First-principles data

With rVV10, we obtain for BeAg₂GeTe₄ (space group I-42m) a DOS near EF (about ±0.4 eV) of 0.345 states/eV per atom.
Calculations on TaW4 (space group P-1) with LAK yield a DOS near EF (about ±0.4 eV) of 0.353 states/eV per atom.
Calculations on ScTiFeRe₃ (space group R3m) with PBEsol yield a DOS near EF (about ±0.4 eV) of 0.872 states/eV per atom, a spin polarization ratio near the Fermi energy of 3.84 %, a maximum zone-centre vibrational frequency of the computational cell of 321.5 cm^-1, a largest local magnetic moment (spin contribution) of 1.960 Bohr magnetons and a ΔE_mix vs. F-43m ScTiFe₄ and F-43m ScTiRe₄ of 1.310 meV atom⁻¹.
With HSE06, we obtain for NiPt₃Si₈ (space group Pm-3m) a DOS near EF (about ±0.4 eV) of 0.238 states/eV per atom.
With r2SCAN, we obtain for Cu₂SiTe₃ (space group Cm) a DOS near EF (about ±0.4 eV) of 0.155 states/eV per atom and a maximum zone-centre vibrational frequency of the computational cell of 355.6 cm^-1.
With HISS, we obtain for TaPt₂Se₂S₃Te (space group Cm) a DOS near EF (about ±0.4 eV) of 0.150 states/eV per atom.
Calculations on Pd₉AlIn₂ (space group Immm) (biaxially strained by +2.4% in the (001) plane, cell otherwise fixed) with r2SCAN yield a DOS near EF (about ±0.4 eV) of 0.490 states/eV per atom, an E(ε) − E(0) of 18.34 meV atom⁻¹ and a direction-averaged in-plane stress σip (positive for tension) of 7.315 GPa.
With LDA, we obtain for Ag₃Bi (space group Pmmn) a DOS near EF (about ±0.4 eV) of 0.311 states/eV per atom.
Calculations on WSi₅C₆ (space group P3m1) with MS-B86bl yield a DOS near EF (about ±0.4 eV) of 0.178 states/eV per atom.
Calculations on Ca₄Au₄BiSb₃ (space group P-43m) with r2SCAN yield a DOS near EF (about ±0.4 eV) of 0.076 states/eV per atom.
With PBEsol, we obtain for V₂MoTi (space group Immm) a DOS near EF (about ±0.4 eV) of 1.592 states/eV per atom and a maximum zone-centre vibrational frequency of the computational cell of 260.5 cm^-1.
With PBEsol, we obtain for Zr₃B₄ (space group Immm) a DOS near EF (about ±0.4 eV) of 0.444 states/eV per atom.
With WC, we obtain for NiGe₂ (space group Pnnm) a DOS near EF (about ±0.4 eV) of 0.394 states/eV per atom.
Calculations on Ti₆Mn₃TlIn₂ (space group Cmmm) with LDA yield a DOS near EF (about ±0.4 eV) of 0.657 states/eV per atom.
Calculations on Nb₃V₂Cr (space group P2/m) with LDA yield a DOS near EF (about ±0.4 eV) of 1.389 states/eV per atom.
With r2SCAN, we obtain for ordered CaCuSb₀.₂₅As₀.₇₅ (space group I4mm) a DOS near EF (about ±0.4 eV) of 0.083 states/eV per atom, a maximum zone-centre vibrational frequency of the computational cell of 226.0 cm^-1 and a ΔE_mix vs. P4/nmm CaCuAs and P4/nmm CaCuSb of 11.79 meV atom⁻¹.